DFT results

When Ga9As8N [No. 1] is calculated with r2SCAN, the Bader volume averaged over Ga sites is 15.7 Å3, the Bader volume averaged over As sites is 27.9 Å3 and the Bader volume averaged over N sites is 16.1 Å3.
When Sr5MgIn4 [No. 123] is calculated with r2SCAN, the colour parameter L* is 82, the redness (a*) is 0.00, the color parameter b* is 1 and the chroma (C*ab) is 1.
When Ba3In2TeO9 [No. 71] is calculated with HSE06, the computed minimum direct band gap is 1.96 eV, the computed band gap including spin-orbit coupling is 1.96 eV and the computed smallest same-k valence-to-conduction gap with SOC is 1.96 eV.
When the 119Sn Mössbauer parameters of Ni2SnP [No. 62] is calculated with r2SCAN, the tin isomer shift referenced to SnO2 or CaSnO3 is 2.02 mm/s, the Sn Mössbauer ΔEQ is -1.29 mm/s, the electric field gradient (EFG) Vzz at tin nuclei is 14.5 ×10²¹ V/m² and the ηQ(Sn) is 0.69.